formula, symmetry, theory, remark, energy of mixing from BaSr3Zr2Ti2O12 and BaCa3Zr2Ti2O12 in the R3m structure [meV/atom]
BaSrCa2Zr2Ti2O12, R3m, WC, doubtful: it includes the strain energy of another functional's geometry, 2.269